At the vdW-DF-C09 level, Ga substituting for Sn in alpha-SnO (P4/nmm) (under -0.75% of biaxial strain in the (001) plane, 1 in 16) shows a DOS within ~0.4 eV of E$_{F}$ of 0.097 states/eV per atom.
According to PBE, $\mathrm{Sb_{S}}$ (next to 2 Cd and 2 Zn) in Cd$_{2}$ZnSeSTe (Pmm2) (on 1 of 4 sublattice sites) (remark: doubtful: the moment doesn't fit the electron count, so bands are partly filled on this k-mesh) has a total magnetization of the cell of 0.778 μ_B and a largest local spin magnetic moment μ$_{spin}$ of 0.149 μ_B.
According to SevenNet-0 (machine-learned potential), Pb$_{4}$Se$_{3}$S (Pm$\bar{3}$m) has a mean atomic volume of 29.3 Å³/atom.
According to MS2, HfTaC$_{2}$ (P$\bar{4}$m2) has a DOS within ~0.4 eV of E$_{F}$ of 0.324 states/eV per atom.